DFT results

Within r2SCAN, Sc4Pd2ZnAl [R-3m] is found to have a ρλ figure of merit along the worst transport axis of 13.2 ×10⁻¹⁶ Ω m².